crystal, space group, system, measured, theory, remark, result
tetragonal hafnium copper germanide (HfCuGe2), P4/nmm, "(101) surface, 6.9 Å film", -, r2SCAN+SOC, doubtful: it includes the strain energy of another functional's geometry, surface formation energy 1.70 J m-2
rhombohedral intermetallic La3RuIn, R3c, "Mg at the In position, 1 in 6", -, DFT-r2SCAN, -, density of states N(E) averaged over approximately EF ± 0.4 eV 0.765 states/eV per atom
hexagonal molybdenum arsenide (MoAs), P-6m2, -, -, DFT-r2SCAN, -, density of states N(E) averaged over approximately EF ± 0.4 eV 0.446 states/eV per atom
orthorhombic intermetallic Sr2Pd3 (110) surface, Cmce, 7.2 Å film, -, DFT-PBEsol, -, surface formation energy 1.11 J m-2
TiNbMo2N4, P-6m2, -, -, r2SCAN+SOC, -, E_f -0.98 eV atom⁻¹
orthorhombic ruthenium boride (RuB2), Pmmn, "(110) surface, 4.9 Å film", -, MS0, -, work function 5.21 eV
rock-salt ZrN, Fm-3m, "Ce substituting for Zr, 1 in 16", -, r2SCAN+SOC, doubtful: it includes the strain energy of another functional's geometry, ΔE_sub 0.82 eV
TaMoCo5Al, Amm2, "neutral Co-on-Mo antisite, 32-atom cell", -, DFT-r2SCAN, doubtful, largest atomic spin magnetic moment 2.027 μ_B
monoclinic intermetallic CoPd2 (001) surface, C2/m, 11.9 Å film, -, HSE03, "doubtful: the cells may be in different spin or electronic states, so their differences needn't come from the stated change", net magnetic moment μ 0.95 μB per atom
tetragonal calcium palladium platinum germanide (CaPdPtGe2), I-4m2, "neutral Ca vacancy, 25-atom cell, from the pure elements", -, DFT-PBEsol, -, E_form 3.37 eV
cubic intermetallic Sc2PtPd, Fm-3m, "neutral Pd antisite on the Sc site, 32-atom cell", -, r2SCAN+SOC, -, density of states N(E) averaged over approximately EF ± 0.4 eV 0.555 states/eV per atom
orthorhombic titanium nickel phosphide (TiNiP), Pnma, "(001) surface, 13.7 Å film", -, DFT-HSE06, -, density of states N(E) averaged over approximately EF ± 0.2 eV 0.506 states/eV per atom
15R-ZnS, R3m, -, ZnS (phase not stated): band gap 3.54 eV (bulk), B3PW91, -, calculated widest band gap in the vicinity of the Fermi level 3.748 eV; calculated energy gap between occupied and unoccupied states 3.748 eV
MnCo2, Cmcm, "(010) surface, 19.0 Å film", -, mBEEF, -, density of states N(E) averaged over approximately EF ± 0.2 eV 1.060 states/eV per atom; spin polarization near the Fermi level -41.44 %; largest atomic spin magnetic moment 3.284 μ_B
rhombohedral KB2SbO6, R-3, "neutral interstitial Li atom, 40-atom cell, from the pure elements", -, DFT-HSE06, doubtful: it includes the strain energy of another functional's geometry, E_form 0.11 eV
monoclinic intermetallic ScPb2, P21/m, -, -, DFT-PBEsol, -, unit-cell parameter a 4.334 Å; b-axis lattice constant 4.425 Å; lattice parameter c 8.212 Å; density ρ 10.05 g cm⁻³; average distance from each atom to its closest neighbor 3.110 Å; average distance from Pb to its 8 nearest neighbors 3.195 Å
trigonal ordered PtS0.2Se1.8, P3m1, "neutral Se vacancy (site 7 of 9), 45-atom cell, from the pure elements", -, DFT-r2SCAN, doubtful: it includes the strain energy of another functional's geometry, E_form 1.79 eV
tetragonal intermetallic MgLa2Au3Ga4, P-4m2, "neutral La vacancy, 30-atom cell", -, DFT-PBEsol, -, density of states N(E) averaged over approximately EF ± 0.4 eV 0.528 states/eV per atom
rhombohedral yttrium nitride (Y3N2), R-3m, "neutral N self-interstitial, 35-atom cell, N-rich", -, PET-OMat-S (machine-learned potential), -, E_form -2.94 eV
tetragonal intermetallic BaRhIrSn2, P4/nmm, "neutral Ir antisite on the Rh site, 30-atom cell", -, DFT-PBEsol, -, density of states N(E) averaged over approximately EF ± 0.4 eV 0.656 states/eV per atom
rhombohedral rubidium potassium copper arsenide (Rb3K2CuAs2), R-3m, -, -, WC, -, E_f -0.31 eV atom⁻¹
Hf5C4O, C2/m, -, -, DFT-PBEsol, -, density of states N(E) averaged over approximately EF ± 0.4 eV 0.208 states/eV per atom
monoclinic intermetallic La2PdZn (110) surface, P21/m, 10.6 Å film, -, DFT-r2SCAN, -, density of states N(E) averaged over approximately EF ± 0.2 eV 1.019 states/eV per atom
monoclinic niobium molybdenum arsenide (NbMoAs3), Cm, -, -, DFT-r2SCAN, -, E_f -0.41 eV atom⁻¹
trigonal Cu2AsCl (11-20) surface, P3m1, 5.0 Å film, -, DFT-r2SCAN, -, surface formation energy 0.20 J m-2
triclinic BaCu2GeS3Se, P1, "neutral Se vacancy, 32-atom cell, from the pure elements", -, r2SCAN+SOC, doubtful: it includes the strain energy of another functional's geometry, E_form 1.66 eV
rhombohedral cesium lanthanum telluride (CsLaTe2), R-3m, -, -, DFT-r2SCAN, -, calculated band gap Eg 1.99 eV
tetragonal intermetallic Mg9In4, I4/m, "neutral Mg antisite on the In site, 39-atom cell, Mg-rich", -, r2SCAN+SOC, doubtful: it includes the strain energy of another functional's geometry, E_form 0.03 eV
orthorhombic Ag2ZnGeS4 (110) surface, Pmn21, 10.2 Å film, -, DFT-HSE06, -, average distance from each atom to its closest neighbor 2.301 Å; film thickness t from the outermost nuclear positions 9.292 Å; minimum distance between any two atoms 2.172 Å
intermetallic Ru2Co5, -, "slab model of the (0001) surface, about 14 Å thick ({111} on the underlying cubic axes), with Fe for the outermost Ru", -, HISS, -, density of states N(E) averaged over approximately EF ± 0.2 eV 0.207 states/eV per atom; spin polarization near the Fermi level 2.26 %; largest atomic spin magnetic moment 3.281 μ_B
trigonal strontium calcium oxide (Sr2CaO3), P-3m1, "(10-10) surface, 12.3 Å film", -, DFT-HSE06, -, conduction band minimum below the vacuum level 1.77 eV
tetragonal intermetallic ScRu4Sn6 (001) surface, I-42m, 14.6 Å film, -, r2SCAN+D3(BJ), -, calculated band gap Eg 0.00 eV